Calculated properties

Task: estimate the rMS-RPBEl result for a (11$\bar{2}$0)-oriented SrPtPoO$_{6}$ surface (P312) (thickness t = 10.8 Å) (remark: doubtful: it includes the strain energy of another functional's geometry).
Answer: γ$_{surf}$ 1.09 J/m2